formula & symmetry & system & theory & remark & result \\
\hline
SiH(NMe2)3 adsorbed on amorphous HfO2 with 6.7 F per nm² & - & non-dissociative adsorption, θ = 0.84 nm⁻² & ωB97M-V//r²SCAN+rVV10 & not checked against measurements; one small patch, and a learned potential made the glass; the surface is metastable, as it has a lower form & binding energy to the surface (negative if bound) -2.24 eV \\
InGaZnO$_4$ (amorphous, low density, 5.53 g/cm³) & - & In atom (neighbours O at 2.07, 2.12, 2.18 and 2.34 Å; nearest metal Ga at 3.28 Å; 2.12 Å from the defect) with the most spin in its sphere at an O vacancy with one H 2.6 Å away (charge 0; as H on metal; the missing O was bonded to 4 In; the metals nearest to the vacant site are In at 2.1 Å, In at 2.2 Å, In at 2.6 Å, In at 2.7 Å and Ga at 3.6 Å) & HSE06 on r²SCAN geometries & a learned potential made the glass; this form is never the stable one in HSE06 & spin-up minus spin-down s-electron count in the atomic PAW sphere 0.104 electrons; p spin population ρ$_p$ inside the atom's PAW sphere 0.084 electrons; atomic d spin population ρ$_d$ within the PAW radius 0.009 electrons \\
H/Si(100)-(2×1) at 1 ML coverage (one H on each dimerized Si) & - & band of the C-H stretch of CH bonded to two C (4 modes per cell) at the reacting site after the step Si-H* + CoCp2 → Si-C5H5* + CoH(C5H5), simulation cell of 1.2 nm² & r²SCAN+rVV10 & not checked against measurements; the product may have lower forms & out-of-plane IR intensity per cell 1.7 km/mol \\
SF$_6$ on the (101) surface of α-cristobalite SiO$_2$ carrying 4.9 F atoms per nm² & - & non-dissociative adsorption, θ = 0.61 nm⁻² & r²SCAN+rVV10 & - & closest-contact distance between adsorbate F and surface Si atoms not bonded to each other 3.30 Å; largest S-F bond length change, adsorbed minus free molecule 0.014 Å \\
clean Ru(0001) surface & - & band of the C-H stretch of CH2 bonded to C and three Ru (the lower in wavenumber of 2 such; one mode per cell) at the reacting site after the step ZnEt* → Zn* + Et* (earlier: ZnEt2 dissociates at its bond to Et), simulation cell of 1.0 nm² & rev-vdW-DF2 & the product may have lower forms & mean length of the bonds involved in the stretch 1.164 Å \\
interstitial H near the interface of pseudomorphic In0.5Ga0.5P on GaAs(001) & - & 0.4 Å into the GaAs from interface 1, bonded to 1 P at charge +1, bonded to 1 Ga at charge -1 & HSE & one site in one model; a metastable level; this method missed its lab check & thermodynamic charge-state transition energy (+1/0) from the valence band top of GaAs 1.19 eV; E$_C$ − E$_t$ (+1/0, GaAs) 0.06 eV; thermodynamic charge-state transition energy (+1/0) from the valence band top of In$_{0.5}$Ga$_{0.5}$P 1.55 eV; E$_C$ − E$_t$ (+1/0, In$_{0.5}$Ga$_{0.5}$P) 0.21 eV \\
InP & F-43m & ordered alloy with Cd on 1 of 8 In sites, neutral In7CdP8 cell of symmetry F-43m, in shear on (111) along [11-2], other stresses relaxed & r²SCAN & - & energy increase ΔE relative to the unsheared crystal at 42% shear strain 200.0 meV per atom; energy increase ΔE relative to the unsheared crystal at 45.5% shear strain 225.0 meV per atom \\
hexagonal La$_2$O$_3$, clean (0001) surface & - & etch step SOCl2(g) → Cl (on 2 La) + SOCl (on 1 La and 1 O), with the surface's La-O formed (SOCl2 breaking its S-Cl bond), in-plane cell area of 1.20 nm² & r²SCAN+rVV10 & the saddle covers only a later part of the step; so low a frequency is only rough & transition-state imaginary frequency ν‡ (lower limit) 70 cm-1 \\
Cl-adsorbed ZrN(100) (θ = 19.1 Cl/nm², initially adsorbate-free surface) & - & cell area 0.84 nm² & r²SCAN+rVV10 & a rebuilt layer, which a real surface needn't reach; its electronic state is in doubt; the slab may be too thin & mean net Bader charge on added Cl coordinated to 4 Zr and lying more than 0.6 Å below at least one of them -0.77 e; average d(Cl–Zr) (added Cl bound to 4 Zr, one or more of which sit over 0.6 Å above it) 2.851 Å \\
V_O carrying 2 extra H atoms near the HfO$_2$/Si(001) heterointerface & - & 6.5 Å into amorphous HfO$_2$ from interface 1, the upper Si(001) face against HfO$_2$ & HISS & one site in one model; one charge is only metastable; the passivant doesn't stay bonded at the defect; an unsure charge correction; its depth differs with its charge; the same calculation in HSE06 missed its lab check & energy of the +4/+2 charge transition level above the valence-band maximum of silicon -0.32 eV; energy of the +3/+2 charge transition level above the valence-band maximum of silicon -1.42 eV \\
4H-CSi & P6$_3$mc, #186 & defect pair of a C vacancy and substitutional S on the C site (V$_{C}$–S$_{C}$), on a hexagonal C lattice site and a quasi-cubic C lattice site, respectively, total spin moment 0 μB in the +2 charge state and 1 μB in the +1 charge state & HISS & from an extrapolated curve; such barriers missed their lab check, and real ones can be far lower & ΔE$_b$ for electron capture, q = +2 (classical, from potential energy curves along the configuration coordinate) 0.46 eV \\
decomposition of SiHCl$_3$* to SiHCl$_2$* + Cl* over silicon-terminated TaSi$_2$(10$\bar{1}$2) with preadsorbed bromine (7.9 atoms/nm²) & - & A = 1.53 nm² & r²SCAN+rVV10//rev-vdW-DF2 & not checked against measurements; the surface itself rearranges; the layer rearranges into a lower form than its reference; the layer rearranges into a higher form than its reference, and a lower one may exist; the layer has a lower arrangement that the search missed; may include a further rebuilding of the surface & surface reaction energy ΔE, each adsorbate in its own cell 1.15 eV \\
interstitial H in amorphous Ga-Zn oxide (Ga:Zn = 1:2) & - & mean over samples & HISS + transition-state theory with r²SCAN prefactors & a learned potential made the glass; the activation energy is too high, to judge by measurements & log10 of the defect diffusion coefficient in cm²/s at 100 °C, with the Fermi level at the CBM and trapping at charge -1 -22.6; log10 of the defect diffusion coefficient in cm²/s at 200 °C, with the Fermi level at the CBM and trapping at charge -1 -18.1; log10 of the defect diffusion coefficient in cm²/s at 300 °C, with the Fermi level at the CBM and trapping at charge -1 -15.2 \\
theta-Al$_2$O$_3$ & - & diffusion of interstitial In, path: the lowest for long-range travel along one line, charge +1 & HSE & a rival form or path lies close; not checked against measurements & lowest eigenvalue of the saddle-point elastic dipole tensor relative to the orientation-averaged ground state (positive for lattice expansion) -29.8 eV; intermediate principal value of the saddle-point elastic dipole tensor relative to the orientation-averaged ground state (positive = expansive) -6.2 eV; largest principal value of the saddle-point elastic dipole tensor relative to the orientationally averaged ground-state dipole tensor (positive for lattice expansion) 12.6 eV \\
a-Ga-Zn-O (cation ratio Ga:Zn = 1:1) & - & Ga atom (neighbours O at 1.81, 1.82 and 1.88 Å; H at 1.60 Å; nearest metal Ga at 3.14 Å; 1.6 Å from the defect) at interstitial H (charge -1; as H on metal; nearest metals Ga at 1.6 Å, Zn at 1.7 Å, Zn at 2.7 Å, Ga at 2.7 Å and Ga at 3.2 Å) & r²SCAN ΔSCF & not checked against measurements; a learned potential made the glass; usually not the lowest form at this charge; includes a lasting rearrangement of the glass; without the cell's charged background, about 0.2 eV higher per unit of positive charge & core-electron binding energy shift ΔCEBE of Ga 2p from the Ga mean in the defect-free film 0.18 eV \\
bare RuO2(110) & - & ordered monolayer of the thiol C12H26S (R-SH → RS* + H*, R = dodecyl, H* on a surface anion), 2.55 molecules per nm², 1 per cell & BEEF-vdW on rev-vdW-DF2 geometries & this kind of calculation missed its lab check; r2SCAN+rVV10's magnetism here may be an artefact; such changes were mostly too negative; without spin, though the layer may be magnetic & ΔΦ -0.77 eV \\
polar Pca2₁ HfO$_2$ containing Sc on 6.25% of cation sites together with compensating O-site vacancies on 1.56% of O sites & - & (001) thin film, in-plane biaxial strain +3%, one Hf$_{30}$Sc$_2$O$_{63}$ quasirandom supercell, homogeneous ferroelectric switching with the path passing through the tetragonal polymorph & r²SCAN & not checked against measurements; the tetragonal structure is no minimum here, so the path may pass by others & energy difference between the reversed and initial states at fixed dopant positions 7.3 meV per formula unit; ½ΔP on switching, c-axis component 35.2 μC cm⁻² \\
the reaction AlH(CH3)2* → Al(CH3)2* + H* on Al-terminated Al3Ti(110) precovered with 3.6 N(CH3)2 per nm² & - & 1.4 nm² cell & r²SCAN+rVV10//rev-vdW-DF2 & the same calculation in rev-vdW-DF2 missed its lab check on clean surfaces' barriers; the layer rearranges into a higher form than its reference, and a lower one may exist; any barrier to entering the layer is left out; only an estimate, as no saddle converged; the top lies below the separated reactants or products & apparent activation barrier, referenced to the gas-phase reactant -1.30 eV \\
β-Si3N4(0001) with 6.0 OH and 6.0 NH per nm² & - & C atom (bonded to 3 H and C; 1.8 Å above the adsorbate-free surface's top heavy atom; one of 2 alike) of intact adsorbed GaEt3, coverage 0.67 per nm² & HSE06 ΔSCF on r²SCAN+rVV10 geometries & its lab check passed, but had no case like this; the surface is metastable, as it has a lower form & C 1s BE (vs. E$_{vac}$ of the adsorbate-free surface, one-point calibration to experiment) 289.54 eV \\
monoclinic O$_2$Zr & - & substitutional N on the O site (N$_{O}$), O sublattice position coordinated by 3 Zr atoms, mean separation 2.09 Å, total spin magnetization 1 μB (charge state +4), 0 μB (charge state +3), metastable state of the +4 defect & r²SCAN & it has rearranged away from the named sites; one charge is never the lowest (negative U); the spin is unsure; such values missed their lab check & effective phonon energy at charge +4, +4/+3 configuration coordinate 44 meV; ΔE$_{rel}$ at q = +3, initial geometry q = +4 1.20 eV; mean number of phonons emitted (Huang–Rhys factor) on relaxing in charge state +3 from the charge +4 geometry 25; effective phonon energy at charge +3, +4/+3 configuration coordinate 42 meV; 0 K emission peak width (FWHM) for capture of a CBM electron by the +4 charge state 0.58 eV \\
amorphous indium gallium zinc oxide with an atomic ratio of In:Ga:Zn = 2:1:3 & - & Zn atom (bonded to 4 O and 1 H; to 5 O without the defect; 2.15 Å from the defect) at an O vacancy holding one H (charge -1; as H on metal; the missing O was bonded to 1 In and 3 Zn; nearest metals Zn at 2.0 Å, Zn at 2.2 Å, In at 2.2 Å, Zn at 2.4 Å and Zn at 3.2 Å) & HSE06 on r²SCAN geometries & such values missed their lab check; a learned potential made the glass; it may ionize in a larger cell; metals trap two of the electrons, and in HSE06 such forms are almost never as stable as charge +1 & ⁶⁷Zn NMR quadrupolar coupling parameter C_Q -25.9 MHz \\
decomposition of chemisorbed or physisorbed CH$_2$C(CH)N to surface-bound CHC(CH)N and H on Co/Si-terminated CoSi$_2$(110) & - & - & optB88-vdW//rev-vdW-DF2 & not checked against measurements & surface reaction energy ΔE, each adsorbate in its own cell 0.33 eV \\
a-Ga-Zn-O (cation ratio Ga:Zn = 5:1) & - & O atom (bonded to 2 Ga and 1 Zn at 1.84 to 2.03 Å), no defects, quench #8 & HSE06 on r²SCAN geometries & such values missed their lab check; a learned potential made the glass & C_Q(¹⁷O) 5.32 MHz \\
Si–N bond scission by aqueous HF/HCl in the SiN_x model cluster Si(NH$_2$)(OH)$_2$-NHSiH$_3$ & - & associative mechanism, 3 additional explicit waters, preformed etchant complex at 1 mol/L & B3LYP-D4/C-PCM & this method missed its lab check; probably overstates the barrier, as another protonated group would leave first; rough, as its top isn't a saddle; ωB97M-V's Si-N barriers are far below those from measured etch rates & free energy difference at 25 °C between the two points that fix the ωB97M-V barrier (upper minus lower) 12.4 kJ/mol \\